First-principles data

At the LDA level, wurtzite GaN alloyed with Dy at 4.17% of the cation sites (zero stress, one Ga46Dy2N48 special quasirandom structure (SQS)) (remark: not checked against measurements) shows a kt² of 2.2 %. At the HSE06 level, a substitutional iron impurity at the gallium site in wurtzite GaN [P6_3mc] (remark: this method missed its lab check on levels) shows a zero-phonon line for hole capture in charge state -1 of 2.72 eV, a lattice reorganization energy λ (h⁺ capture, initial q = -1) of 0.52 eV, a mean energy of the phonons coupled to hole capture by a centre of charge -1 of 77 meV, a lower limit of the Huang-Rhys parameter for hole capture at q = -1 of 6.8, a classical NMP hole-capture barrier (initial charge state -1) of 2.32 eV and a luminescence peak if a centre of charge -1 captures a hole radiatively of 2.20 eV. According to CCSD(T)//ωB97X-D3(BJ), the gas-phase dissociative ionization e⁻ + GaMe2(NCO) → GaMe2 + NCO⁺ + 2 e⁻ (remark: not checked against measurements) has an E_th (thermochemical, 0 K) of 16.46 eV. At the PBE0-D3(BJ)/SMD//B3LYP-D4 level, the aqueous cleavage of the Si-H bond of Si-H at a corner of a ten-atom cage cut from silicon and capped with H, as on a (111) face (a cluster model of silicon) by OH⁻ (3 further explicit waters, etchant at 1 mol/L, associative path) (remark: this method missed its lab check; the change with temperature is unreliable) shows a log10 k (Eyring, per bond, k in s⁻¹, 80 °C, 1 M etchant) of -2.5.